{"formula": "oxygen vacancy with incorporated fluorine near the interface between amorphous SiO2 and the amorphous InGaZnO4 beneath it", "case": "1.2 angstroms inside the InGaZnO4 (amorphous) from interface 2", "xc": "HISS", "remark": "one site in one model; includes a wider rearrangement of the stack; a lower structure may be missing; not checked against measurements", "Eb(F) at EF = EV of a-InGaZnO4 (vs. free F atom, Eb > 0 means bound) [eV]": 2.68, "detachment energy of fluorine as a free atom when the Fermi level lies at midgap of amorphous InGaZnO4 [eV]": 4.46}
{"formula": "O-site C with added F close to the a-Al2O3/a-InGaZnO4 interface", "case": "1.2 angstroms inside the InGaZnO4 (amorphous) from interface 1", "xc": "DFT-r2SCAN", "remark": "one site in one model; includes a wider rearrangement of the stack; not checked against measurements", "binding energy of F relative to a free F atom (positive if bound), charge state +2 before and after binding [eV]": 4.08, "binding energy of F relative to a free F atom (positive if bound), charge state +1 before and after binding [eV]": 3.91}